Computed values

Ge2 Hf1 O8 Si1 [Pmmn] was studied in TPSS, where its directionally averaged hole effective mass (harmonic mean) equals 1.515 mₑ.